Relaxed structures from a DFT study of an O vacancy near the interface of amorphous Al2O3 on monolayer WSe2

They can include metastable forms and reference structures, such as a clean host or a free molecule. Learned potentials proposed many of the starting structures, and made any amorphous part.

A periodic cell (Al64H8O99Se32W16, charge +2), relaxed in r2SCAN+rVV10:
219
Lattice="13.1978 0 0 0 11.4296 0 0 0 19.3007" pbc="T T T"
Se 3.829 0.981 1.545
Se 7.147 0.991 1.545
Se 5.48 3.829 1.547
Se 3.829 6.673 1.52
Se 7.142 6.687 1.531
Se 2.18 9.553 1.535
Se 5.485 9.558 1.512
Se 8.795 9.57 1.537
Se 0.56 0.962 1.606
Se 10.451 0.99 1.593
Se 2.171 3.83 1.559
Se 8.783 3.846 1.59
Se 12.073 3.863 1.621
Se 0.524 6.693 1.561
Se 10.44 6.718 1.585
Se 12.088 9.572 1.553
W 2.209 0.017 3.23
W 5.488 0.029 3.199
W 8.782 0.033 3.226
W 3.828 2.884 3.22
W 7.123 2.883 3.227
W 2.189 5.739 3.213
W 5.482 5.744 3.2
W 8.778 5.759 3.231
W 0.535 8.601 3.213
W 3.842 8.583 3.175
W 7.129 8.603 3.182
W 10.439 8.629 3.223
W 12.1 0.024 3.251
W 0.546 2.888 3.255
W 10.431 2.891 3.263
W 12.087 5.761 3.257
Se 5.472 9.544 4.843
Se 0.566 0.975 4.901
Se 3.854 0.978 4.888
Se 7.122 0.975 4.887
Se 10.435 0.969 4.913
Se 2.197 3.847 4.906
Se 5.47 3.846 4.88
Se 8.752 3.844 4.898
Se 12.089 3.848 4.927
Se 0.554 6.702 4.89
Se 3.839 6.695 4.864
Se 7.116 6.717 4.87
Se 10.429 6.737 4.882
Se 2.214 9.517 4.858
Se 8.759 9.548 4.859
Se 12.097 9.552 4.901
H 9.867 6.023 7.016
H 1.691 7.844 7.043
H 1.841 11.176 7.132
H 7.541 8.64 7.508
O 9.739 5.266 7.608
O 12.401 0.625 7.719
O 7.016 9.417 7.761
O 9.795 10.197 7.787
O 6.993 3.221 7.92
O 1.592 10.593 7.859
Al 10.689 0.347 8.045
O 1.46 2.275 7.952
O 1.57 7.709 7.995
Al 8.14 4.638 8.107
O 12.278 6.123 8.14
O 9.15 1.055 8.191
O 4.452 7.463 8.216
O 7.091 5.954 8.257
O 4.325 1.895 8.408
O 12.272 9 8.352
Al 8.124 10.839 8.358
O 6.751 0.576 8.467
Al 13.034 2.192 8.495
O 11.741 3.292 8.486
O 4.474 4.755 8.539
Al 5.389 3.287 8.584
Al 5.477 8.905 8.598
Al 13.105 10.608 8.619
Al 11.207 4.908 8.664
Al 13.096 7.469 8.679
O 4.378 10.276 8.683
Al 7.961 2.061 8.934
Al 5.581 6.234 8.972
Al 5.118 0.42 9.062
Al 2.664 1.998 9.103
Al 2.917 7.308 9.075
Al 10.682 9.385 9.067
O 8.991 3.575 9.268
Al 2.549 10.261 9.397
O 11.413 11.005 9.664
O 2.442 5.842 9.898
O 6.19 7.979 9.913
O 9.792 8.185 9.894
O 2.789 0.465 10.044
O 0.823 10.07 10.051
O 8.302 10.441 10.096
Al 3.708 4.6 10.2
O 3.014 8.658 10.248
O 0.046 1.691 10.251
O 5.509 3.329 10.437
O 10.664 5.421 10.414
O 0.266 7.383 10.437
O 2.598 3.165 10.475
O 7.811 1.702 10.669
O 5.097 5.83 10.699
O 5.155 0.6 10.811
Al 9.392 4.109 10.862
Al 11.997 0.703 11.138
Al 1.11 5.934 11.13
Al 10.677 7.195 11.218
Al 8.553 8.964 11.17
O 0.141 4.411 11.265
Al 8.687 0.247 11.392
O 7.91 4.904 11.379
Al 0.049 9.143 11.355
Al 6.229 1.807 11.537
Al 0.994 2.728 11.544
O 10.293 1.025 11.601
Al 5.843 7.665 11.589
Al 3.537 0.602 11.712
Al 6.074 4.595 11.722
O 11.551 8.741 11.656
O 9.086 7.448 12.037
Al 3.027 8.636 12.039
O 10.434 3.52 12.147
Al 11.803 4.645 12.168
O 6.915 8.993 12.183
O 12.619 10.781 12.247
O 9.278 10.152 12.31
O 1.829 1.006 12.546
O 2.074 6.168 12.532
O 3.593 10.344 12.458
O 7.095 0.391 12.626
Al 8.226 6.123 12.638
O 11.601 6.365 12.583
O 1.337 8.819 12.562
O 12.54 1.82 12.653
O 6.526 3.123 12.729
O 6.504 6.402 12.734
O 4.425 7.765 12.651
O 4.245 1.823 12.886
Al 10.923 9.962 13.004
O 1.826 3.438 13.116
O 4.593 4.732 13.07
Al 10.641 1.908 13.216
Al 6.848 10.195 13.437
Al 0.287 0.474 13.502
O 8.788 2.288 13.805
O 12.261 4.25 13.843
Al 2.691 5.073 13.769
Al 5.055 6.437 13.809
Al 2.727 1.947 13.937
O 10.821 0.054 14.023
Al 5.252 3.114 14.006
O 8.884 5.407 14.005
Al 7.599 1.104 14.217
Al 11.755 6.961 14.233
Al 3.776 10.402 14.207
O 10.964 8.612 14.287
Al 1.124 8.896 14.294
Al 0.529 3.543 14.423
Al 8.268 3.871 14.431
O 5.448 10.048 14.633
O 0.45 10.488 14.717
O 7.862 10.847 14.743
O 3.223 0.464 14.946
O 0.905 1.827 14.878
O 3.646 6.183 14.861
O 0.159 7.553 14.913
O 2.815 9.055 14.883
O 6.139 1.701 15.022
O 11.012 2.286 14.995
O 3.685 3.192 15.006
O 6.596 4.171 15.033
O 1.466 4.886 15.1
Al 11.283 4.006 15.362
O 5.955 6.986 15.42
O 11.13 5.857 15.512
Al 10.621 0.589 15.708
O 9.337 4.005 16.012
Al 10.493 8.864 15.995
O 9.236 7.607 16.196
O 12.834 3.578 16.273
Al 7.45 7.477 16.329
O 8.925 1.144 16.386
Al 4.479 6.429 16.358
Al 9.587 5.843 16.542
Al 5.68 10.093 16.451
O 9.865 10.386 16.464
Al 8.184 10.829 16.497
O 12.188 0.449 16.563
Al 0.135 10.499 16.55
Al 3.143 0.514 16.721
Al 0.224 1.784 16.67
Al 6.608 4.553 16.747
Al 0.104 7.72 16.745
Al 2.966 8.927 16.706
Al 6.047 1.661 16.79
Al 3.63 3.468 16.768
Al 0.921 4.779 16.773
O 12.052 8.964 16.832
O 7.12 9.14 16.766
O 1.266 9.083 17.018
O 3.993 10.373 16.991
O 6.577 0.045 17.137
O 1.436 0.437 17.117
O 4.852 4.798 17.062
O 7.716 5.869 17.075
O 4.306 1.835 17.22
Al 8.936 2.686 17.188
O 3.888 7.661 17.342
O 7.132 2.963 17.426
O 2.054 3.61 17.424
O 0.364 6.224 17.5
O 10.378 5.487 18.078
H 11.291 5.788 18.164
O 10.257 2.829 18.299
O 12.777 2.142 18.403
H 11.78 2.358 18.397
H 10.393 3.807 18.425
H 0.02 2.828 18.922

A periodic cell (Al64H8O99Se32W16), relaxed in r2SCAN+rVV10:
219
Lattice="13.1978 0 0 0 11.4296 0 0 0 19.3007" pbc="T T T"
Se 4.063 0.923 1.542
Se 7.377 0.93 1.54
Se 4.069 6.61 1.523
Se 7.381 6.617 1.532
Se 2.411 9.493 1.531
Se 5.718 9.493 1.511
Se 9.028 9.495 1.534
Se 0.782 0.913 1.587
Se 10.674 0.928 1.58
Se 2.412 3.77 1.559
Se 5.72 3.768 1.552
Se 9.017 3.785 1.58
Se 12.308 3.813 1.627
Se 0.762 6.633 1.571
Se 10.673 6.648 1.583
Se 12.317 9.505 1.557
W 4.066 2.823 3.223
W 7.368 2.823 3.229
W 2.432 5.674 3.217
W 5.723 5.68 3.206
W 9.017 5.689 3.235
W 0.773 8.548 3.216
W 4.072 8.524 3.174
W 7.364 8.533 3.181
W 10.668 8.552 3.228
W 2.434 11.389 3.22
W 5.72 11.397 3.195
W 9.01 11.393 3.215
W 12.324 11.397 3.241
W 0.781 2.828 3.252
W 10.656 2.83 3.255
W 12.313 5.704 3.264
Se 5.706 9.482 4.838
Se 0.788 0.913 4.895
Se 4.084 0.913 4.884
Se 7.358 0.909 4.883
Se 10.649 0.909 4.899
Se 2.433 3.781 4.909
Se 5.715 3.781 4.888
Se 9.001 3.781 4.913
Se 12.318 3.782 4.925
Se 0.792 6.643 4.884
Se 4.081 6.635 4.867
Se 7.357 6.65 4.877
Se 10.655 6.659 4.912
Se 2.449 9.47 4.862
Se 8.988 9.48 4.861
Se 12.323 9.494 4.899
H 1.409 7.504 7.041
H 1.72 11.124 7.123
H 9.547 6.234 7.415
O 12.329 0.578 7.693
H 7.439 8.492 7.762
O 6.953 9.336 7.796
O 9.685 10.267 7.808
O 1.478 10.515 7.831
O 1.397 2.229 7.909
O 9.453 5.426 7.924
O 1.33 7.597 8.005
Al 10.612 0.396 8.099
O 6.866 6.141 8.127
O 4.241 7.5 8.164
O 6.581 0.45 8.295
O 9.085 1.137 8.272
O 7.071 3.385 8.336
O 4.273 1.927 8.43
Al 12.962 2.171 8.444
O 11.64 3.229 8.351
O 12.036 5.986 8.351
O 12.109 8.946 8.378
Al 7.995 10.88 8.386
O 4.405 4.723 8.55
Al 5.333 8.926 8.547
Al 12.991 10.543 8.592
Al 5.378 3.279 8.719
Al 12.866 7.372 8.747
O 4.219 10.284 8.653
Al 10.901 4.738 8.849
Al 7.935 4.971 8.81
Al 5.376 6.289 8.919
Al 5.041 0.404 9.019
Al 2.593 2.008 9.087
Al 2.733 7.308 9.061
Al 10.54 9.421 9.096
Al 8.258 2.35 9.158
Al 2.44 10.263 9.39
O 9.313 3.719 9.56
O 11.345 11.01 9.664
O 2.326 5.821 9.885
O 5.976 8.033 9.89
O 2.694 0.471 10.027
O 9.684 8.225 9.964
O 0.711 10.082 10.04
O 8.243 10.493 10.123
O 13.159 1.734 10.219
Al 3.625 4.586 10.223
O 2.859 8.645 10.236
O 2.461 3.173 10.447
O 0.15 7.42 10.479
O 5.266 3.374 10.553
O 7.568 5.03 10.633
O 7.697 1.737 10.693
O 10.599 5.557 10.665
O 4.92 5.915 10.672
O 5.097 0.601 10.774
Al 11.955 0.719 11.127
Al 1.02 5.975 11.125
Al 8.473 9.005 11.21
O 0.056 4.472 11.276
Al 9.201 4.461 11.272
Al 8.599 0.304 11.432
Al 10.578 7.269 11.358
Al 13.162 9.182 11.378
Al 0.881 2.795 11.504
O 10.256 1.013 11.583
Al 6.098 1.839 11.593
Al 6.046 4.759 11.614
Al 5.757 7.644 11.557
Al 3.489 0.589 11.674
O 11.457 8.823 11.724
Al 2.934 8.58 12.028
O 10.48 3.498 12.115
O 8.997 7.528 12.139
O 6.824 8.996 12.136
Al 11.713 4.76 12.169
O 12.606 10.83 12.244
O 9.17 10.204 12.36
O 3.528 10.326 12.411
O 2.016 6.261 12.503
O 1.849 1.003 12.563
O 12.558 1.859 12.641
O 1.258 8.852 12.578
O 7.023 0.433 12.664
O 6.576 3.299 12.675
O 6.45 6.365 12.681
O 11.601 6.484 12.696
O 4.365 7.783 12.662
O 4.291 1.864 12.819
O 4.478 4.766 13.042
O 8.73 5.067 13.023
Al 10.824 10.009 13.049
O 1.778 3.471 13.071
Al 10.602 1.974 13.158
Al 8.129 6.723 13.417
Al 6.815 10.197 13.394
Al 0.286 0.503 13.482
O 8.755 2.244 13.632
Al 2.617 5.124 13.72
O 12.199 4.301 13.833
Al 4.982 6.451 13.813
Al 2.719 1.982 13.895
Al 5.209 3.215 13.941
O 10.794 0.1 14.014
Al 8.005 3.816 13.97
Al 3.738 10.4 14.152
Al 7.691 1.056 14.316
Al 11.715 7.078 14.322
Al 1.085 8.946 14.307
Al 0.461 3.564 14.37
O 10.914 8.718 14.404
O 5.406 10.079 14.576
O 0.444 10.544 14.725
O 7.862 10.755 14.695
O 3.537 6.193 14.849
O 3.227 0.482 14.899
O 6.171 1.794 14.941
O 0.899 1.878 14.864
O 6.525 4.315 14.887
O 2.78 9.078 14.882
O 10.946 2.332 14.968
O 3.66 3.193 14.968
O 1.385 4.915 15.048
O 0.124 7.636 14.99
Al 11.176 4.068 15.305
O 5.777 7.028 15.426
O 11.018 5.921 15.487
Al 10.611 0.66 15.676
O 9.241 4.138 15.74
Al 7.557 7.514 15.909
O 8.745 1.196 16.065
Al 10.509 8.98 16.151
O 12.757 3.623 16.259
Al 4.371 6.445 16.354
Al 5.678 10.082 16.372
Al 8.137 10.769 16.439
O 12.192 0.531 16.523
O 9.862 10.539 16.547
Al 0.238 1.865 16.647
Al 6.584 4.661 16.605
Al 9.546 5.934 16.628
O 9.384 7.727 16.582
O 7.129 9.137 16.638
Al 0.143 10.581 16.558
Al 3.151 0.52 16.671
Al 6.034 1.701 16.701
Al 3.595 3.482 16.722
Al 0.854 4.822 16.72
Al 2.949 8.942 16.7
Al 0.11 7.812 16.815
Al 8.857 2.768 16.852
O 7.699 5.953 16.944
O 12.091 9.101 16.92
O 4.814 4.803 17.009
O 4 10.368 16.961
O 6.547 0.066 17.058
O 1.448 0.498 17.1
O 1.274 9.169 17.059
O 4.293 1.852 17.173
O 7.096 3.047 17.271
O 1.994 3.623 17.35
O 3.697 7.598 17.386
O 0.319 6.264 17.489
O 10.133 2.68 18.028
O 10.361 5.289 18.061
H 11.256 5.628 18.184
H 11.732 2.236 18.299
H 10.315 3.633 18.257
O 12.73 2.127 18.391
H 13.038 2.881 18.915

A periodic cell (Al64H8O99Se32W16, charge +1, net moment 1 μB), relaxed in r2SCAN+rVV10:
219
Lattice="13.1978 0 0 0 11.4296 0 0 0 19.3007" pbc="T T T"
Se 4.052 0.911 1.544
Se 7.367 0.918 1.544
Se 4.057 6.596 1.526
Se 7.371 6.604 1.538
Se 2.399 9.48 1.533
Se 5.707 9.48 1.512
Se 9.018 9.483 1.541
Se 0.769 0.9 1.592
Se 10.664 0.916 1.587
Se 2.4 3.757 1.562
Se 5.709 3.754 1.556
Se 9.007 3.773 1.589
Se 12.295 3.801 1.633
Se 0.749 6.619 1.576
Se 10.663 6.637 1.595
Se 12.305 9.492 1.563
W 4.054 2.81 3.225
W 7.357 2.81 3.234
W 2.42 5.661 3.22
W 5.711 5.667 3.209
W 9.006 5.676 3.242
W 0.761 8.535 3.22
W 4.06 8.511 3.175
W 7.352 8.521 3.185
W 10.658 8.54 3.235
W 2.424 11.376 3.221
W 5.709 11.384 3.196
W 8.999 11.381 3.221
W 12.313 11.384 3.247
W 0.77 2.815 3.256
W 10.646 2.817 3.263
W 12.303 5.691 3.272
Se 5.692 9.469 4.838
Se 0.779 0.9 4.898
Se 4.073 0.9 4.886
Se 7.345 0.895 4.887
Se 10.639 0.895 4.907
Se 2.422 3.768 4.912
Se 5.702 3.768 4.891
Se 8.989 3.768 4.919
Se 12.309 3.769 4.931
Se 0.783 6.63 4.89
Se 4.069 6.623 4.868
Se 7.344 6.638 4.88
Se 10.644 6.647 4.919
Se 2.439 9.457 4.862
Se 8.976 9.468 4.866
Se 12.314 9.482 4.905
H 1.434 7.501 7.038
H 1.739 11.075 7.084
H 9.554 6.225 7.398
O 12.345 0.571 7.691
H 7.456 8.559 7.696
O 6.955 9.39 7.776
O 9.691 10.257 7.818
O 1.494 10.511 7.827
O 1.404 2.243 7.908
O 9.464 5.423 7.919
O 1.349 7.593 8.002
Al 10.626 0.387 8.082
O 6.884 6.148 8.141
O 4.26 7.516 8.176
O 6.618 0.518 8.348
O 9.101 1.127 8.269
O 11.644 3.217 8.347
O 7.064 3.396 8.33
O 4.273 1.932 8.428
Al 12.971 2.167 8.436
O 12.05 5.98 8.363
O 12.122 8.938 8.385
Al 8.009 10.897 8.387
O 4.401 4.731 8.544
Al 5.352 8.945 8.54
O 4.241 10.305 8.645
Al 13.005 10.537 8.582
Al 5.372 3.284 8.696
Al 12.887 7.367 8.739
Al 10.913 4.729 8.824
Al 7.95 4.964 8.803
Al 5.378 6.282 8.887
Al 5.054 0.422 9.023
Al 2.594 2.013 9.085
Al 8.226 2.321 9.133
Al 2.746 7.324 9.068
Al 10.553 9.414 9.1
Al 2.457 10.28 9.377
O 9.305 3.693 9.534
O 11.355 11.008 9.662
O 2.35 5.84 9.905
O 6.018 8.093 9.895
O 2.701 0.48 10.034
O 9.678 8.226 9.973
O 0.727 10.094 10.035
O 8.228 10.499 10.132
O 13.169 1.738 10.22
Al 3.627 4.591 10.218
O 2.882 8.67 10.236
O 2.47 3.18 10.45
O 5.27 3.382 10.542
O 0.175 7.423 10.475
O 7.595 5.025 10.65
O 7.715 1.75 10.712
O 10.594 5.541 10.659
O 4.954 5.937 10.656
O 5.099 0.608 10.781
Al 11.965 0.716 11.112
Al 1.031 5.978 11.135
Al 9.226 4.407 11.23
Al 8.477 9.021 11.209
O 0.064 4.473 11.271
Al 10.603 7.264 11.333
Al 8.616 0.305 11.43
Al 13.182 9.178 11.361
Al 0.885 2.803 11.496
Al 5.75 7.654 11.529
O 10.27 1.009 11.583
Al 6.111 1.831 11.59
Al 6.048 4.744 11.579
Al 3.491 0.604 11.678
O 11.476 8.818 11.694
Al 2.955 8.628 12.022
O 10.49 3.483 12.114
Al 11.721 4.75 12.159
O 9.037 7.548 12.164
O 6.844 8.963 12.199
O 12.603 10.825 12.246
O 9.191 10.21 12.352
O 3.558 10.345 12.434
O 2.005 6.247 12.528
O 1.855 0.995 12.576
O 12.56 1.854 12.644
O 4.368 7.784 12.646
O 1.278 8.866 12.573
O 7.012 0.427 12.676
O 6.575 3.3 12.67
O 6.453 6.364 12.668
O 11.617 6.476 12.674
O 4.29 1.879 12.828
O 4.487 4.774 13.024
O 8.75 5.026 13.039
Al 10.854 10.019 13.016
O 1.778 3.468 13.078
Al 10.619 1.958 13.158
Al 8.117 6.634 13.262
Al 6.761 10.211 13.409
Al 0.287 0.503 13.483
O 8.756 2.22 13.634
Al 2.616 5.118 13.734
O 12.201 4.301 13.832
Al 4.973 6.449 13.776
Al 2.71 1.991 13.902
Al 5.194 3.215 13.929
Al 7.967 3.768 13.932
O 10.794 0.094 14.016
Al 3.72 10.427 14.18
Al 7.69 1.036 14.324
Al 11.741 7.071 14.296
Al 1.087 8.948 14.301
Al 0.463 3.568 14.377
O 10.922 8.707 14.359
O 5.382 10.083 14.622
O 0.435 10.541 14.728
O 7.833 10.728 14.715
O 3.568 6.206 14.847
O 3.223 0.511 14.921
O 6.181 1.808 14.942
O 0.888 1.879 14.871
O 6.537 4.33 14.88
O 2.77 9.097 14.899
O 10.935 2.331 14.975
O 3.657 3.224 14.964
O 0.134 7.631 14.977
O 1.393 4.916 15.061
Al 11.183 4.065 15.303
O 5.854 7.042 15.377
O 11.016 5.932 15.468
Al 10.602 0.65 15.673
O 9.252 4.155 15.771
O 8.747 1.189 16.076
Al 7.469 7.534 16.14
Al 10.487 8.975 16.082
O 12.755 3.625 16.259
Al 4.415 6.474 16.333
O 9.289 7.707 16.392
Al 5.633 10.114 16.425
O 12.169 0.516 16.531
O 9.836 10.511 16.538
Al 8.12 10.794 16.463
Al 0.208 1.855 16.647
Al 6.588 4.635 16.606
Al 9.553 5.904 16.602
Al 0.127 10.574 16.561
Al 3.124 0.56 16.694
Al 6.021 1.717 16.704
Al 3.595 3.514 16.723
Al 0.853 4.819 16.733
Al 2.934 8.974 16.72
O 7.078 9.159 16.73
Al 0.091 7.802 16.805
Al 8.867 2.767 16.863
O 12.051 9.066 16.89
O 4.831 4.833 16.994
O 7.686 5.943 16.974
O 3.963 10.415 16.996
O 6.534 0.089 17.07
O 1.421 0.5 17.102
O 1.25 9.157 17.072
O 4.287 1.885 17.172
O 7.104 3.043 17.27
O 3.817 7.68 17.346
O 2.007 3.649 17.367
O 0.31 6.263 17.488
O 10.138 2.7 18.039
O 10.345 5.36 18.069
H 11.246 5.68 18.205
H 11.731 2.246 18.322
H 10.306 3.644 18.291
O 12.728 2.124 18.391
H 13.057 2.853 18.939

A periodic cell (Al64H8O99Se32W16, charge +1, net moment 1 μB), relaxed in r2SCAN+rVV10:
219
Lattice="13.1978 0 0 0 11.4296 0 0 0 19.3007" pbc="T T T"
Se 3.706 0.755 1.538
Se 10.338 0.761 1.524
Se 3.697 6.446 1.534
Se 7.011 6.446 1.529
Se 2.047 9.319 1.546
Se 5.345 9.321 1.531
Se 0.418 0.733 1.596
Se 7.017 0.75 1.566
Se 2.039 3.605 1.562
Se 5.357 3.598 1.556
Se 8.66 3.617 1.585
Se 11.913 3.648 1.647
Se 0.394 6.471 1.559
Se 10.301 6.497 1.594
Se 11.948 9.338 1.562
Se 8.646 9.358 1.571
W 3.698 2.649 3.224
W 0.41 2.659 3.249
W 7.005 2.658 3.233
W 2.049 5.514 3.219
W 5.359 5.514 3.211
W 8.649 5.534 3.24
W 6.968 8.338 3.196
W 0.401 8.367 3.223
W 3.704 8.351 3.196
W 10.303 8.394 3.235
W 2.089 11.223 3.225
W 5.333 11.218 3.212
W 11.946 11.234 3.242
W 8.716 11.289 3.232
W 10.277 2.61 3.259
W 11.96 5.57 3.265
Se 0.438 0.747 4.887
Se 6.99 0.745 4.89
Se 3.719 0.755 4.903
Se 2.059 3.617 4.901
Se 5.349 3.61 4.889
Se 8.636 3.625 4.915
Se 11.944 3.626 4.911
Se 0.426 6.476 4.913
Se 3.703 6.456 4.876
Se 6.989 6.469 4.894
Se 10.29 6.506 4.907
Se 2.07 9.299 4.87
Se 5.337 9.308 4.864
Se 8.614 9.328 4.854
Se 11.959 9.324 4.902
Se 10.342 0.742 4.956
H 1.523 8.301 7.13
H 1.881 11.152 7.229
Al 10.601 0.407 7.424
H 9.62 6.251 7.387
H 7.537 8.743 7.465
O 12.323 0.589 7.769
O 7.023 9.474 7.843
O 9.79 10.242 7.769
O 1.439 2.134 7.935
O 9.551 5.456 7.926
O 1.438 7.733 7.915
O 1.621 10.568 7.953
O 9.203 1.11 8.139
O 4.362 7.486 8.143
O 7.102 3.382 8.228
O 6.933 6.096 8.208
O 12.126 6.121 8.325
O 12.263 9.051 8.304
O 4.344 1.846 8.416
O 11.806 3.355 8.415
O 4.416 4.644 8.419
Al 8.154 10.924 8.414
O 6.802 0.651 8.535
Al 13.001 2.168 8.488
Al 5.423 3.225 8.633
Al 5.46 8.883 8.58
Al 8.042 4.891 8.729
Al 12.984 7.496 8.673
Al 13.099 10.625 8.714
Al 11.05 4.85 8.79
O 4.394 10.261 8.778
Al 5.402 6.205 8.892
Al 8.17 2.184 9.009
Al 2.806 7.343 8.951
Al 5.174 0.408 9.111
Al 2.662 1.921 9.079
Al 10.722 9.539 9.086
O 9.271 3.615 9.431
Al 2.588 10.238 9.533
O 2.23 5.841 9.671
O 11.616 10.879 9.868
Al 3.483 4.613 9.962
O 6.042 7.989 9.96
O 9.91 8.31 9.979
O 2.857 0.468 10.105
O 0.882 10.077 10.127
O 8.406 10.537 10.151
O 0.063 1.714 10.26
O 2.96 8.518 10.283
O 2.53 3.17 10.39
O 5.509 3.261 10.46
O 0.17 7.449 10.459
O 10.655 5.483 10.634
O 4.79 5.756 10.567
O 7.938 1.8 10.744
O 7.717 5.106 10.705
O 5.271 0.615 10.848
Al 1.016 5.969 11
Al 12.07 0.675 11.141
Al 9.392 4.106 11.124
Al 8.678 9.09 11.234
O 0.159 4.459 11.282
Al 10.776 7.293 11.301
Al 0.058 9.241 11.435
Al 8.771 0.332 11.478
Al 0.99 2.747 11.535
Al 5.883 4.67 11.546
Al 6.308 1.867 11.56
Al 5.81 7.96 11.643
Al 3.659 0.618 11.742
O 10.413 0.98 11.67
O 11.597 8.815 11.857
Al 2.835 8.029 12.028
O 10.685 3.384 12.055
Al 11.801 4.737 12.148
Al 8.139 6.183 12.08
O 9.121 7.544 12.08
O 6.968 9.133 12.211
O 2.195 6.307 12.32
O 9.324 10.237 12.414
O 12.736 10.848 12.35
O 6.487 6.449 12.514
O 3.725 10.436 12.466
O 1.949 1.092 12.572
O 11.719 6.462 12.649
O 1.36 8.824 12.622
O 7.167 0.502 12.718
O 12.691 1.879 12.709
O 6.668 3.345 12.664
O 4.441 7.801 12.72
O 4.382 1.949 12.861
O 8.935 4.935 12.919
O 4.608 4.794 13.012
O 1.902 3.548 13.061
Al 10.978 10.069 13.086
Al 10.769 1.946 13.22
Al 0.43 0.554 13.527
Al 6.833 10.319 13.474
O 8.884 2.284 13.667
Al 2.77 5.134 13.687
O 12.284 4.318 13.819
Al 5.176 6.447 13.78
Al 2.829 2.037 13.921
Al 5.318 3.211 13.94
Al 8.098 3.843 13.956
O 10.888 0.139 14.101
Al 3.813 10.435 14.171
Al 11.816 7.136 14.259
Al 1.181 9.029 14.341
Al 7.83 1.103 14.37
Al 0.575 3.637 14.362
O 10.999 8.755 14.394
O 5.476 10.119 14.694
O 3.721 6.243 14.797
O 0.547 10.619 14.785
O 7.917 10.79 14.783
O 3.328 0.545 14.937
O 1.034 1.962 14.891
O 6.635 4.424 14.858
O 6.304 1.878 14.968
O 11.031 2.387 15.036
O 3.768 3.299 14.963
O 1.495 5.036 14.985
O 0.206 7.703 14.975
O 2.853 9.142 14.955
Al 11.3 4.125 15.306
O 11.104 5.987 15.435
O 6.035 7.099 15.367
O 9.295 4.233 15.72
Al 10.704 0.71 15.755
O 8.851 1.254 16.126
Al 10.541 9.026 16.088
O 12.887 3.714 16.222
O 9.276 7.751 16.233
Al 4.531 6.548 16.298
Al 7.487 7.615 16.355
Al 9.626 5.966 16.536
Al 5.695 10.194 16.498
Al 8.199 10.876 16.534
O 12.277 0.602 16.595
Al 6.685 4.696 16.599
O 9.909 10.555 16.604
Al 0.227 10.654 16.614
Al 3.221 0.628 16.707
Al 6.115 1.792 16.733
Al 0.336 1.945 16.661
Al 3.709 3.591 16.72
Al 0.974 4.919 16.681
Al 0.156 7.873 16.804
Al 3.013 9.051 16.764
Al 8.967 2.855 16.87
O 12.105 9.114 16.906
O 7.131 9.242 16.867
O 4.936 4.917 16.976
O 7.771 5.992 17.037
O 6.614 0.171 17.109
O 1.523 0.578 17.128
O 1.321 9.219 17.107
O 4.033 10.491 17.065
O 4.383 1.964 17.175
O 7.201 3.119 17.271
O 2.116 3.751 17.323
O 3.971 7.768 17.31
O 0.417 6.335 17.462
O 10.26 2.833 18.015
O 10.436 5.487 18.006
H 11.346 5.779 18.137
H 10.401 3.77 18.297
O 12.919 2.294 18.396
H 11.931 2.433 18.39
H 0.128 2.953 18.978
